Computed values

With HSE, we obtain for ZrTi2N3 in P4/nmm a formation energy of -1.78 eV per atom.